First-principles data

DFT-r2SCAN gives Pb5Se2Te3 [Immm] a volume per atom of 32.7 Å³ per atom.
PET-MAD-S 1.6 (machine-learned potential) gives RaPo₃ [P4/mbm] a volume per atom of 41.2 Å³ per atom.
DFT-HSE06 predicts that BaCaAsF [P4/nmm] has a volume per atom of 27.0 Å³ per atom.
DFT-PBEsol predicts that orthorhombic GdTiO₃ (remark: doubtful) has a volume per atom of 11.5 Å³ per atom.
MACE-MPA-0 (machine-learned potential) gives Sc₂ZrO [P6₃/mmc] a volume per atom of 17.5 Å³ per atom.
PET-OMAD-S (machine-learned potential) predicts that Sr2IrRh3 [R-3m] has a volume per atom of 18.4 Å³ per atom.
DFT-PBEsol gives Be₂Zn₂STe₃ [Pmm2] a volume per atom of 22.7 Å³ per atom.
DFT-r2SCAN predicts that Rb₂PtC₆N₆ [P3̄1m] has a volume per atom of 23.3 Å³ per atom.
DFT-r2SCAN gives ScVAsPO₈ [Cm] a volume per atom of 11.7 Å³ per atom.
DFT-PBEsol gives SrCaGa₂ [Amm2] a volume per atom of 27.2 Å³ per atom.
PBEsol+U gives LaScVAsO₈ [I4̄m2] a volume per atom of 13.4 Å³ per atom.
EAM (force field) gives NiCo₃ [Pm3̄m] a volume per atom of 11.1 Å³ per atom.